{"formula": "Mg on the Ti site at the (131) twin boundary in C54 TiSi2", "case": "one solute atom per 0.73 nm², Miller indices for the setting with short a, intermediate b and long c", "xc": "RPBE", "remark": "not checked against measurements", "segregation energy from a substitutional site in bulk TiSi2 (negative if bound) (most stable site) [eV]": -0.48}
{"formula": "Ti-site Mo at the coherently matched interface of TiSi2(001) (C54 structure) with SiO2(0001) (α-quartz, O termination)", "case": "a single solute atom per 0.59 nm², 1:1 in-plane cell ratio, misoriented by 0.1°, SiO2 strained -2.9%/-3.4%, shortest axis taken as a and longest as c", "xc": "r2SCAN", "remark": "not checked against measurements; an idealized interface, with no sites tried inside the SiO2", "segregation energy from a substitutional site in bulk TiSi2 (negative if bound) (most stable site) [eV]": 0.14}